Simulation summary

[r2SCAN] Y4RuCu3 (space group P4/mmm): calculated band gap = 0.00 eV
[r2SCAN] Ag0.492Al0.508 (space group Fm-3m), random solid solution: enthalpy of formation = 0.00 eV per atom
[r2SCAN] CaRh2B2 (space group Fddd), (001) surface, ending in Rh over CaB2: direction-averaged surface stress (tensile positive) = 0.8 N/m
[r2SCAN] ZrAgAl (space group P-6m2), (10-11) surface, ending in Ag over Zr: vacuum work function = 3.95 eV
[r2SCAN] CsCl-type CaPd (space group Pm-3m), (111) surface, ending in half a plane of Pd over Ca: direction-averaged surface stress (tensile positive) = 1.2 N/m
[r2SCAN with HSE06 band edges] KNaLaNbO5 (space group P4/nmm), Mg(La) center, at the chemical potential limit most favorable to the defect (remark: further charges may be stable): ΔE_f(q = +1) with the Fermi energy at the VBM = 1.62 eV, ΔE_f(q = 0) with the Fermi energy at the VBM = 2.56 eV, ΔE_f(q = -1) with the Fermi energy at the VBM = 4.17 eV
[r2SCAN with HSE06 band edges] zinc-blende GeSi, Ce(Si) center: emission linewidth at 300 K for hole capture by the 0 charge state = 0.29 eV
[r2SCAN] Ca3Cu2Al7 (space group R-3m), neutral Ca vacancy, site 6c at 0 0 0.14, Ca-rich: ΔE_f = 2.31 eV
[r2SCAN+rVV10 with HSE06 band edges] RbCdCl3 (space group Pnma), interstitial Cl: zero-phonon line for electron capture in charge state 0 = 2.95 eV, d_FC (electron capture, initial charge state 0) = 1.22 eV, mean phonon energy E_ph for capture of an electron by the 0 charge state = 26 meV, Huang–Rhys factor (lower bound) for electron capture in the 0 charge state = 46.2, classical electron capture barrier for charge state 0 = 0.62 eV, peak photon energy emitted if electron capture by the 0 charge state is radiative = 1.73 eV
[r2SCAN] Nb0.25Mn0.75B2 (space group P6/mmm), random solid solution: enthalpy of formation = -0.40 eV per atom
[r2SCAN with HSE06 band edges] CuAlTeS (space group Cc), F(Te) center, at the chemical potential limit most favorable to the defect: midgap formation energy = 2.32 eV
[r2SCAN+rVV10] BaAu2SiTe4 (space group I222), (011) surface plane, terminated by a half layer of Ba over Te: average surface energy = 0.42 J/m^2, average tensile surface stress (τ_11 + τ_22)/2 = 0.2 N/m
[HSE06] Cs2RbBiF6 (space group Fm-3m), (100) surface plane, terminated by RbBiF4 over F, from the bulk band edges: E_vac − E_VBM = 5.00 eV
[r2SCAN] wurtzite GaN (space group P63mc), Al on Ga's site next to Mg on Ga's site: binding energy of the complex (isolated defects minus complex) for (Al(Ga)–Mg(Ga))⁻ formed from Al(Ga)⁰ + Mg(Ga)⁻ = 0.03 eV
[r2SCAN+rVV10] Bi3SbTe3 (space group R-3m), random solid solution: mean nearest-neighbour Bi–Bi distance = 3.05 Å, ⟨d_NN(Bi–Sb)⟩ = 2.98 Å, ⟨d_NN(Bi–Te)⟩ = 3.16 Å, mean nearest-neighbour Sb–Sb distance = 2.90 Å, ⟨d_NN(Sb–Te)⟩ = 3.11 Å
[r2SCAN] β-Mn-type Pd3Ag2S, (110) surface plane, terminated by a half layer of Pd2S2 over Pd: outward displacement of the outermost Pd atoms relative to the slab centre = -0.45 Å, outward displacement of the outermost S atoms relative to the slab centre = -0.08 Å
[r2SCAN+rVV10] YbBiCl6 (space group C2): average volume per atom = 29.8 Å^3/atom
[r2SCAN+U] AlWO4 (space group Cmmm), (111) surface, ending in 2 O over AlW: surface energy = 1.46 J/m^2
[r2SCAN] hexagonal gallium(III) sulfide (space group P6_1), hole trapped by its own lattice distortion: self-trapping energy = 0.14 eV, level position above the VBM = 0.69 eV, lattice distortion energy = 0.55 eV
[HSE06] InGa3O6 (space group Cm), Cl(O) center, on the 2a site, fractional coordinates 0.31, 0, 0.41 (remark: The perfect crystal gains by a distortion that a defect or a carrier set off in another calculation, so it is probably unstable at 0 K, and these numbers are for the undistorted form): donor level (+/0) above E_v = 3.33 eV, donor level (+/0) below E_c = 0.02 eV
[HSE06] La4Al2O9 (space group P2_1/c), (001) surface plane, terminated by 2 O over La, La, O, a half layer of O and Al, from the bulk band edges: electron affinity χ = 0.41 eV
[r2SCAN] monoclinic lanthanum oxyorthosilicate, (010) surface plane, terminated by O over La: outward displacement of the outermost O atoms relative to the slab centre = -0.11 Å
[HSE06] CuZn2(AsO4)2 (space group P-1), (011) surface, ending in Zn over O, from the bulk band edges: electron affinity χ = 4.03 eV
[HSE06] ZnO (zinc oxide), v(Zn)-mediated Ti(Zn) diffusion, charge state 0 (remark: this method missed its lab check): E_m in the (0 0 1) plane = 1.58 eV